DFT results

C₉H₉NO₃ [P-1, triclinic]
functional: r²SCAN+rVV10 shifted to the HSE06 gap
zero-frequency electronic refractive index: 2.01
high-frequency dielectric constant ε∞: 4.04
real part of the complex refractive index at 589 nm: 2.36
long-wavelength Δn: 1.046
birefringence value (Δn) at λ = 589 nm: 1.758
photon energy at which the direct absorption coefficient reaches 1 μm⁻¹: 2.55 eV

mercury telluride (HgTe) [P3₂21, trigonal]
functional: r²SCAN+rVV10
bulk modulus (K): 26.4 GPa
observed: HgTe (zincblende, F-43m): bulk modulus = 42.3 GPa

Bi₄Pt₂Rh [C2/m, monoclinic]
functional: r²SCAN
bare intraband plasma frequency ħω_p: 4.79 eV
lowest principal unscreened plasma frequency: 3.80 eV
energy of the lowest plasmon mode: 16.13 eV
plasmonic figure of merit −ε′/ε″ at 633 nm: 0.37
αs (opaque sample): 34 %
visible light transmittance of a 10 nm film: 23 %

BCa₂ClN₂ [Pnma, orthorhombic]
functional: r²SCAN shifted to the HSE06 gap
zero-frequency electronic refractive index: 1.88
high-frequency dielectric constant ε∞: 3.53
real part of the complex refractive index at 589 nm: 1.92
long-wavelength Δn: 0.153
birefringence value (Δn) at λ = 589 nm: 0.172
νd: 30

CGd₂I [P6₃/mmc, hexagonal]
functional: r²SCAN
NN Gd–C separation: 2.54 Å
NN Gd–I separation: 3.31 Å

MgPuO4 [P21/c]
functional: r²SCAN+U
plutonium 6d occupation number per atom: 1.5
occupied Pu 6d band center relative to the valence band maximum: -3.85 eV
plutonium 5f occupation number per atom: 4.7
occupied Pu 5f band center relative to the valence band maximum: -2.02 eV
oxygen 2p occupation number per atom: 4.7
occupied O 2p band center relative to the valence band maximum: -2.77 eV

Cd₂Cl₆Mg [C2/m, monoclinic]
functional: r²SCAN+rVV10
me* at 23° from the ab-plane normal: 0.40 m₀
me*[010]: 0.41 m₀
conduction-band effective mass at 23° from the a axis: 0.53 m₀

As₃Au₃La₂ [P6₃/mcm, hexagonal]
functional: r²SCAN+rVV10
optical absorption per unit volume of a small spherical particle in water between 400 and 700 nm: 14 μm²/μm³
optical absorption per unit volume of a small spherical particle in water between 700 and 1350 nm: 2.7 μm²/μm³

Al₃MnSc₂ [R-3m, rhombohedral]
functional: r²SCAN
3d-projected local density of states at the Fermi level per eV per scandium atom: 0.94
3d-projected local density of states at the Fermi level per eV per manganese atom: 0.52
3p-projected local density of states at the Fermi level per eV per aluminum atom: 0.20

Ti3GaCN [P-3m1]
functional: r²SCAN
bare intraband plasma frequency ħω_p: 2.61 eV
lowest principal unscreened plasma frequency: 1.45 eV
energy of the lowest plasmon mode: 16.29 eV
αs (opaque sample): 44 %
visible light transmittance of a 10 nm film: 22 %
spectral width of the hyperbolic regime: 0.00 eV

KH2ICl8 [P-1]
functional: r²SCAN+rVV10
effective electron mass in the c direction: 0.27 m₀
me* at 27° from the (010) plane normal: 36 m₀

C2O3F6 [P-1]
functional: r²SCAN+rVV10
electron effective mass: 8.00 m₀

MnGaAlO4 [Cmcm]
functional: r²SCAN+U shifted to the HSE06 gap
real part of the refractive index for E ∥ a at 589 nm: 1.82
real part of the refractive index for E ∥ b at 589 nm: 1.86
n (E ∥ c, λ = 589 nm): 1.85

NiSi₂Sr₂ [C2/m, monoclinic]
functional: r²SCAN
formation energy from the elements: -0.4 eV/atom

La₃N₃Se₂Si [R-3, rhombohedral]
functional: r²SCAN
electron density-of-states effective mass: 2.5 m₀
effective density of states in the conduction band at 300 K: 1e+20 cm⁻³
energy offset of the second conduction band from the first: 0.09 eV
hole effective mass: 12 m₀
mh* (DOS): 13 m₀
effective density of states at the valence band edge at 300 K: 1.2e+21 cm⁻³

AcO₆PuY [P-31c, trigonal]
functional: r²SCAN+U
EFG Vzz (Y): 7.29 ×10²¹ V/m²
EFG asymmetry parameter η at the Y site: 0.00
EFG Vzz (Ac): 2.51 ×10²¹ V/m²
EFG asymmetry parameter η at the Ac site: 0.00
EFG Vzz (O): 3.55 ×10²¹ V/m²
EFG asymmetry parameter η at the O site: 0.38

CaIn₂LaNi₄ [Pmm2, orthorhombic]
functional: r²SCAN
C11: 136 GPa
C12: 60.6 GPa
C13: 59.0 GPa
C22: 138 GPa
C23: 30.4 GPa
C33: 124 GPa

AsC₂Nb₄Zn [P-6m2, hexagonal]
functional: r²SCAN
real dielectric function ε1(633 nm): 2.3
ε2 at 633 nm: 21

C5H5AgN2O4 [C2/c]
functional: r²SCAN+rVV10
energy above hull (E_hull): 442 meV/atom
E_coh per atom: 4.63 eV/atom
crystal density: 2.60 g/cm3

Mg14NiVO16 [Pmmm]
functional: HSE
calculated VBM–CBM gap: 2.8 eV

Br₆CaCs₂Sn [Fm-3m, cubic]
functional: r²SCAN+rVV10
electron density-of-states effective mass: 1.3 m₀
effective density of states in the conduction band at 300 K: 3.6e+19 cm⁻³
energy offset of the second conduction band from the first: 0.44 eV
hole effective mass: 1.4 m₀
mh* (DOS): 3.8 m₀
effective density of states at the valence band edge at 300 K: 1.9e+20 cm⁻³

CsGaK₂Sb₂ [Ibam, orthorhombic]
functional: r²SCAN+rVV10
gallium 4p occupation number per atom: 2.1
antimony 5s occupation number per atom: 1.6
occupied Sb 5s band center relative to the valence band maximum: -8.21 eV
antimony 5p occupation number per atom: 4.2
occupied Sb 5p band center relative to the valence band maximum: -1.23 eV

Pd3Te2Se2 [C2/m]
functional: r²SCAN
average Bader volume per Pd atom: 17.9 Å^3
average Bader volume per Te atom: 28.7 Å^3
average Bader volume per Se atom: 25.7 Å^3

Ca3IrSi3 [Cmcm]
functional: r²SCAN
formation energy from the elements: -0.7 eV/atom